DFT results

Q: What does PBE0-D3(BJ)//ωB97X-D3(BJ) give for the gas-phase abstraction Rh(C2H4)2(acac) + Br → Rh(CH3C(O)CHC(CH2)O)(C2H4)2 + HBr (acac: acetylacetonate) (remark: the same calculation in ωB97M-V missed its lab check on transition metals' reaction enthalpies)?
A: The reaction enthalpy at 298 K is 22.0 kJ/mol.

Q: What does PW6B95-D3(BJ)//ωB97X-D3(BJ) give for the gas-phase protolysis MoHCp(CO)3 + N2H4 → MoH(NH2NH)(CO)3 + CpH (remark: the same calculation in ωB97M-V missed its lab check on transition metals' reaction enthalpies)?
A: The reaction enthalpy at 298 K is 154.8 kJ/mol.

Task: estimate the PW6B95-D3(BJ)//ωB97X-D3(BJ) result for the gas-phase proton-transfer reaction RhCl₂I + HI → RhClI₂ + HCl (remark: the same calculation in ωB97M-V missed its lab check on transition metals' reaction enthalpies; a ground state's spin is unsure).
Answer: reaction enthalpy at 298 K -43.1 kJ/mol

Q: What does ωB97M-V//ωB97X-D3(BJ) give for the vapor-phase ligand metathesis of TaH₃I₂ with AlH₃ giving TaH₄I and AlH₂I (remark: not checked against measurements)?
A: The reaction enthalpy at 298 K is 33.1 kJ/mol, the Gibbs energy of reaction at 100 °C and 1 bar is 28.1 kJ/mol, the Gibbs energy of reaction at 200 °C and 1 bar is 26.0 kJ/mol, the Gibbs energy of reaction at 300 °C and 1 bar is 23.9 kJ/mol and the Gibbs energy of reaction at 400 °C and 1 bar is 21.5 kJ/mol.

Q: What does ωB97M-V//ωB97X-D3(BJ) give for the gas-phase insertion SiCl4 + GeH2 → GeH2ClSiCl3?
A: The reaction enthalpy at 298 K is -141.7 kJ/mol, the Gibbs energy of reaction at 100 °C and 1 bar is -90.5 kJ/mol, the Gibbs energy of reaction at 200 °C and 1 bar is -75.9 kJ/mol, the Gibbs energy of reaction at 300 °C and 1 bar is -61.2 kJ/mol and the Gibbs energy of reaction at 400 °C and 1 bar is -46.6 kJ/mol.

Task: estimate the PBE0-D3(BJ)//ωB97X-D3(BJ) result for gas-phase abstraction from RhH(CO)₄ by atomic chlorine to form Rh(CO)₄ and HCl (remark: the same calculation in ωB97M-V missed its lab check on transition metals' reaction enthalpies).
Answer: reaction enthalpy at 298 K -152.1 kJ/mol

Task: estimate the r2SCAN-D4//ωB97X-D3(BJ) result for the gas-phase addition of HCOOH to MoO₂Cl₂ to form MoO(HCOO)(OH)Cl₂ (remark: not checked against measurements).
Answer: reaction enthalpy at 298 K -10.8 kJ/mol

Q: What does ωB97M-V//ωB97X-D3(BJ) give for the gas-phase proton-transfer reaction Hf(NH₂)I₃ + NH₃ → Hf(NH₂)₂I₂ + HI (remark: this method missed its lab check on transition metals' reaction enthalpies)?
A: The reaction enthalpy at 298 K is 60.6 kJ/mol, the Gibbs energy of reaction at 100 °C and 1 bar is 63.1 kJ/mol, the Gibbs energy of reaction at 200 °C and 1 bar is 63.0 kJ/mol, the Gibbs energy of reaction at 300 °C and 1 bar is 62.6 kJ/mol and the Gibbs energy of reaction at 400 °C and 1 bar is 61.9 kJ/mol.

Task: estimate the PBE0-D3(BJ)//ωB97X-D3(BJ) result for the gas-phase silylation ZrF4 + SiHCl3 → Zr(SiCl3)F3 + HF (remark: not checked against measurements; an atom bridges the metal and another atom in the product).
Answer: reaction enthalpy at 298 K 204.5 kJ/mol

Task: estimate the ωB97M-V//ωB97X-D3(BJ) result for the gas-phase protolysis MgCp2 + N2H4 → Mg(NH2NH)Cp + CpH.
Answer: reaction enthalpy at 298 K 80.0 kJ/mol, Gibbs energy of reaction at 100 °C and 1 bar 64.9 kJ/mol, Gibbs energy of reaction at 200 °C and 1 bar 60.7 kJ/mol, Gibbs energy of reaction at 300 °C and 1 bar 56.5 kJ/mol and Gibbs energy of reaction at 400 °C and 1 bar 52.2 kJ/mol

Q: What does ωB97M-V//ωB97X-D3(BJ) give for the gas-phase proton-transfer reaction TaH₂Br₃ + H₂ → TaH₃Br₂ + HBr (remark: this method missed its lab check on transition metals' reaction enthalpies)?
A: The reaction enthalpy at 298 K is 134.2 kJ/mol, the Gibbs energy of reaction at 100 °C and 1 bar is 119.6 kJ/mol, the Gibbs energy of reaction at 200 °C and 1 bar is 115.4 kJ/mol, the Gibbs energy of reaction at 300 °C and 1 bar is 111.2 kJ/mol and the Gibbs energy of reaction at 400 °C and 1 bar is 107.1 kJ/mol.

Task: estimate the PW6B95-D3(BJ)//ωB97X-D3(BJ) result for the gas-phase insertion SiH2Cl2 + GeH2 → GeH3SiHCl2.
Answer: reaction enthalpy at 298 K -170.7 kJ/mol